Computed values

DFT (r2SCAN) run on Pd2Cu3Zn3 (Pmmm) finished: average volume per atom = 13 A^3/atom